First-principles data

Task: estimate the r2SCAN result for a vacancy of C in 4H-SiC (space group P63mc) (in its lowest form at each charge) (remark: not checked against measurements).
Answer: lowest principal value of the elastic dipole (positive if it expands the crystal) (charge +2, Fermi level at the valence band top) -4.3 eV, middle principal value of the elastic dipole (positive if it expands the crystal) (charge +2, Fermi level at the valence band top) 2.5 eV and highest principal value of the elastic dipole (positive if it expands the crystal) (charge +2, Fermi level at the valence band top) 2.5 eV

Q: What does HSE06 give for Sn on Hf's site next to a vacancy of O in monoclinic HfO2 (space group P21/c) (in its lowest form at each charge) (remark: not checked against measurements)?
A: The lowest principal value of the elastic dipole (positive if it expands the crystal) (charge 0) is -2.4 eV, the middle principal value of the elastic dipole (positive if it expands the crystal) (charge 0) is 1.8 eV and the highest principal value of the elastic dipole (positive if it expands the crystal) (charge 0) is 3.2 eV.

Q: What does r2SCAN give for the Al-H pair (Al_{Si}–H_{i}) in Si (in its lowest form at each charge)?
A: The lowest principal value of the elastic dipole (positive if it expands the crystal) (charge 0) is 6.3 eV, the middle principal value of the elastic dipole (positive if it expands the crystal) (charge 0) is 7.4 eV and the highest principal value of the elastic dipole (positive if it expands the crystal) (charge 0) is 8.4 eV.

Task: estimate the DD-r2SCAN result for C on N's site next to Ge on Al's site in wurtzite AlN (space group P63mc) (in its lowest form at each charge) (remark: not checked against measurements).
Answer: lowest principal value of the elastic dipole (positive if it expands the crystal) (charge 0) 5.1 eV, middle principal value of the elastic dipole (positive if it expands the crystal) (charge 0) 5.4 eV and highest principal value of the elastic dipole (positive if it expands the crystal) (charge 0) 6.1 eV

Q: What does HSE06 give for interstitial Br in HfZrO4 (space group Pc) (an ordered alloy, in the lowest form on its migration path) (remark: a rival form or path lies close; not checked against measurements)?
A: The lowest principal value of the elastic dipole (positive if it expands the crystal) (charge +1, Fermi level at the valence band top) is 14.4 eV, the middle principal value of the elastic dipole (positive if it expands the crystal) (charge +1, Fermi level at the valence band top) is 29.5 eV and the highest principal value of the elastic dipole (positive if it expands the crystal) (charge +1, Fermi level at the valence band top) is 32.3 eV.

Q: What does HSE06 give for the N-N pair (N_{i}–N_{i}) in GaN (in its lowest form at each charge) (remark: not checked against measurements)?
A: The lowest principal value of the elastic dipole (positive if it expands the crystal) (charge +2, Fermi level at the valence band top) is 10.4 eV, the middle principal value of the elastic dipole (positive if it expands the crystal) (charge +2, Fermi level at the valence band top) is 23.7 eV and the highest principal value of the elastic dipole (positive if it expands the crystal) (charge +2, Fermi level at the valence band top) is 44.2 eV.

Q: What does r2SCAN give for a Si self-interstitial (Si_{i}) in α-quartz SiO2 (space group P3_221) (in its lowest form at each charge) (remark: not checked against measurements)?
A: The lowest principal value of the elastic dipole (positive if it expands the crystal) (charge +2, Fermi level at the valence band top) is -0.9 eV, the middle principal value of the elastic dipole (positive if it expands the crystal) (charge +2, Fermi level at the valence band top) is 4.3 eV and the highest principal value of the elastic dipole (positive if it expands the crystal) (charge +2, Fermi level at the valence band top) is 12.4 eV.

Task: estimate the r2SCAN result for W on In's site in InGaZnO4 (space group P2/m) (with its cations ordered, in its lowest form at each charge) (remark: a doubtful state; not checked against measurements).
Answer: lowest principal value of the elastic dipole (positive if it expands the crystal) (charge +3, Fermi level at the valence band top) -4.1 eV, middle principal value of the elastic dipole (positive if it expands the crystal) (charge +3, Fermi level at the valence band top) 7.0 eV and highest principal value of the elastic dipole (positive if it expands the crystal) (charge +3, Fermi level at the valence band top) 21.4 eV

Q: What does r2SCAN give for F on O's site in alpha-Al2O3 (space group R-3c) (in its lowest form at each charge) (remark: not checked against measurements)?
A: The lowest principal value of the elastic dipole (positive if it expands the crystal) (charge +1, Fermi level at the valence band top) is -2.0 eV, the middle principal value of the elastic dipole (positive if it expands the crystal) (charge +1, Fermi level at the valence band top) is 1.3 eV and the highest principal value of the elastic dipole (positive if it expands the crystal) (charge +1, Fermi level at the valence band top) is 8.3 eV.

Q: What does PBEsol give for substitutional Ta on the Co site (TaCo) in FeSi-type CoSi (remark: not checked against measurements)?
A: The lowest principal value of the elastic dipole (positive if it expands the crystal) is 18.0 eV, the middle principal value of the elastic dipole (positive if it expands the crystal) is 18.0 eV and the highest principal value of the elastic dipole (positive if it expands the crystal) is 23.4 eV.